DFT results

formula, symmetry, system, functional, net spin moment [μB/atom], experiment
rhombohedral BiFeO3, R3c, -2.25% biaxial strain in the (0001) plane, PBE, 0.00, "BiFeO3 (perovskite): saturation moment per atom = 0.01 μB (in a saturating field, 5 K, weak ferromagnetism of canted antiferromagnet, epitaxial film, SQUID magnetometry)"
Sr₃Mn₈B₆, Fmmm, -, PBE, 0.96, -
tetragonal molybdenum dioxide, -, -2% uniaxial strain along [110], LDA, 0.55, -
AgCo, P3m1, -, PBEsol, 0.83, -
Fe₂Co₃Au₃, P4̄m2, -, PBEsol, 1.37, -
BaCaMn₂O₆, P6̄m2, on the lattice of BaSrMn2O6, r²SCAN, 0.60, -
MnFe₂Co, P2/m, -, PBE, 2.01, -
NiHfO₃, R3c, -, revPBE, 0.00, -